Computed values

RuCaF₅ (P2₁/c)
functional: r²SCAN
calculated least direct gap: 0.97 eV